Simulation summary

dissociative ionization of gaseous CaH by electron impact to form Ca⁺ + H + 2 e⁻ was studied in ωB97M-V//ωB97X-D3(BJ) (remark: not checked against measurements), where its Eth (thermochemical, 0 K) equals 7.82 eV.

The point defect Pt_i in quartz (SiO2) (#154) (charge +1, spin 1/2, about C2 symmetry, nucleus: Si with 4 O at 1.60 to 1.64 Å, 3.28 Å from the atom with the most spin, mean of 2 alike) was studied in DD-PBE0 on HSE06 geometries (remark: the isotropic part lacks core polarization), where its ²⁹Si isotropic hf coupling (Axx + Ayy + Azz)/3 equals 2.08 MHz and its ²⁹Si dipolar hyperfine coupling T (A∥ = a_iso + 2T) equals -0.35 MHz.

tetragonal (P42/nmc) ZrO2 with Sc on 6.25% of the cation sites and Nb on 6.25% of the cation sites (stress-free, one quasi-random Zr28Sc2Nb2O64 cell) was studied in DFT (r2SCAN) (remark: not checked against measurements), where its min(apc, bpc, cpc) equals 5.082 angstrom, its middle pseudocubic lattice parameter equals 5.086 angstrom and its longest pseudocubic lattice parameter equals 5.226 angstrom.

Within DFT (r2SCAN), the N_O defect in a-Ga-Zn-O (Ga/Zn = 1/2) (charge +1, as N bonded to an O, with O bonded to Zn at 1.94 Å, Zn at 2.03 Å, Zn at 2.23 Å, and N bonded to Zn at 1.96 Å, Zn at 2.00 Å, Zn at 2.00 Å) (remark: a learned potential made the glass; the holes would rather be in the valence band) is found to have an O–N bond distance of 1.573 angstrom, an ω_max of the defect (harmonic, host fixed) of 696 cm-1, a Bader charge q_Bader of that O of -0.92 e and a Bader charge q_Bader of that N of -0.90 e.

the reaction Al(dmap)(CH3)* → Al(dmap)* + CH3* on Al-terminated θ-CuAl2(001) (dmap: 1-dimethylamino-2-propoxide) was studied in harmonic transition-state theory on r²SCAN+rVV10//rev-vdW-DF2 (remark: the same calculation in rev-vdW-DF2 missed its lab check on barriers), where its 200 °C forward rate constant, log10(k/s⁻¹) equals 7.2, its 300 °C forward rate constant, log10(k/s⁻¹) equals 8.0, its 400 °C forward rate constant, log10(k/s⁻¹) equals 8.6 and its log10 of the backward rate constant in site⁻¹ s⁻¹ at 300 °C and unit coverages equals 10.0.

The reaction Hf* + 4 F* + 4 CH3OH(g) → Hf vacancy + Hf(OCH3)4(g) + 4 HF(g) at a top Hf atom (originally bonded to already come out onto the surface, 6.3 Å from its site, and has 6 F) on fluorinated (-111) facet of m-HfO2 carrying 18.3 F per square nanometre (rebuilt surface geometry, in-plane cell area 1.31 nm²) was studied in RPBE//r²SCAN+rVV10 (remark: r2SCAN+rVV10 missed its lab check on which materials etch; the surface has many rebuilt forms, and lower ones may exist; the surface is metastable, as it has a lower form), where its net reaction energy per atom removed equals 3.14 eV.

the product complex of the gas-phase protolysis Ti(N(CH3)2)3Cp + HCl → Ti(N(CH3)2)2CpCl + HN(CH3)2 (singlet) was studied in PW6B95-D3(BJ)//ωB97X-D3(BJ) (remark: not checked against measurements), where its enthalpy relative to the separated reactants at 298 K equals -101.1 kJ mol⁻¹.

Within r²SCAN+rVV10, Mg-Zr co-doped wurtzite GaN with 12.5% Mg and 12.5% Zr on the cation sites (unstressed, disorder represented by a single Ga36Mg6Zr6N48 quasirandom cell) is found to have a volumetric mass density of 5.600 g cm⁻³, an effective polar phonon frequency for E ⊥ c of 534 cm-1 and an ω_eff,∥ of the polar phonons (∥ c) of 457 cm-1.

a Si dangling bond (backed by two N and one O) near the interface of Si4O5N2 on Si(001) (4.1 Å into the amorphous Si4O5N2 from interface 1) was studied in DFT (r2SCAN) (remark: one site in one model; shallow levels aren't counted), where its thermodynamically stable charge state across the entire band gap of Si equals 0.00 e.

the surface reaction CHNH(a) → CH(a) + NH(a) on ZrSi2(021) terminated by Si (cell with c < a < b) was studied in optB88-vdW//rev-vdW-DF2 (remark: the same calculation in rev-vdW-DF2 missed its lab check), where its activation energy from the adsorbed reactant equals 0.79 eV.

a free pair of neutral germanium and bromine atoms (most stable electronic state found, E = 0 for the dissociated atoms) was studied in scalar-relativistic LDA (remark: not checked against measurements), where its interatomic potential at 0.25 Å equals 11302.0 eV, its interatomic potential at 0.3 Å equals 7323.6 eV, its interatomic potential at 0.35 Å equals 4870.7 eV, its interatomic potential at 0.4 Å equals 3399.2 eV, its interatomic potential at 0.45 Å equals 2429.3 eV and its interatomic potential at 0.5 Å equals 1767.6 eV.

An In atom (with a share of the trapped electrons; neighbours O at 2.11, 2.11, 2.17 and 2.22 Å; nearest metal In at 3.11 Å; 1.99 Å from the defect) at an O vacancy (charge 0; the missing O was bonded to 4 In; nearest metals In at 2.0 Å, In at 2.0 Å, In at 2.4 Å, In at 2.7 Å and In at 4.0 Å) in amorphous In2O3 (a-In2O3) was studied in LAK ΔSCF on r²SCAN geometries (remark: not checked against measurements; a learned potential made the glass; it may ionize in a larger cell), where its ΔBE(In 3d) relative to the In mean in the defect-free film equals -0.47 eV.

Within rev-vdW-DF2//r²SCAN+rVV10, the etch step (*N)SiF3 + HF(g) + NH3(g) → *NH + NH3(g) + SiF4(g) (HF breaking the last Si-N back bond, with NH3 as the proton's relay; once the site has reacted with 2 HF) on amorphous Si3N4 terminated with 4.3 F atoms and 4.3 NH groups per nm² (reacting Si initially has nearest neighbors F at 1.57, 1.58 and 1.58 Å and N at 1.67 Å and loses its bond to the one at 1.67 Å, 1.16 nm² cell) (remark: not checked against measurements; its edge-sharing tetrahedra may be unusually reactive; one patch of a glass that a learned potential made; one site of one small amorphous model; the surface is metastable, as it has a lower form) is found to have a ΔE (separated reactants → separated products) of -0.45 eV, an energy of reaction from infinitely separated reactants to surface-bound products prior to desorption of -1.03 eV and an energy change on desorption of both gaseous product molecules of 0.59 eV.

H on N's site in h-BN (P63/mmc) was studied in r²SCAN+rVV10 with HSE06 band edges, where its ZPL energy for electron capture by the +2 charge state equals 3.94 eV, its lattice relaxation energy for electron capture by the +2 charge state equals 1.72 eV, its mean phonon energy ħω for electron capture at q = +2 equals 66 meV, its classical electron capture barrier for charge state +2 equals 0.72 eV and its spectral width of the emission at room temperature (e⁻ capture, initial q = +2) equals 0.86 eV.

An O atom (of a hydroxyl; neighbours Ga at 1.93 Å (which has 4 O), In at 2.36 Å (6 O), Zn at 2.44 Å (5 O); H at 0.967 Å; 0.97 Å from the defect) at interstitial H (charge +1; as a hydroxyl; nearest metals Ga at 2.5 Å, Zn at 2.7 Å, In at 2.9 Å, Ga at 3.0 Å and In at 3.0 Å) in low-density a-InGaZnO4 (ρ = 5.24 g/cm³) was studied in DFT (r2SCAN) (remark: not checked against measurements; a learned potential made the glass; without the cell's charged background, about 0.2 eV higher per unit of positive charge; with the core hole its sign may differ), where its initial-state contribution to the O 1s binding energy shift from the average over O atoms in the defect-free film equals 1.23 eV and its initial-state O 1s core-level binding energy shift relative to the same atom in the defect-free structure equals 1.69 eV.

The reaction NH3(g) + CH3* → NH2* + CH4(g) (exchange with a surface group; the molecule's H atom bonds to the surface group's C atom, and the rest of the molecule stays on the surface) at a surface Ga atom on otherwise H-covered GaN(0001), with one In atom in the nearest like top site that isn't bonded to the site (H on three top atoms in four, a neighbouring Ga bears H, 1.05 nm² cell) was studied in rev-vdW-DF2//r²SCAN+rVV10 (remark: not checked against measurements; includes a rearrangement after desorption), where its desorption energy of the gaseous product equals -0.21 eV.